Calculations on In3AsS2 in Immm (on the lattice of Sc3AsS2) with GGA-PBEsol (remark: without LO-TO splitting) yield a highest zone-center phonon frequency of 306 cm⁻¹.

With MACE-MPA-0 (machine-learned potential), we obtain for YGaSe2 in Pm (remark: without LO-TO splitting) a highest zone-center phonon frequency of 207 cm⁻¹.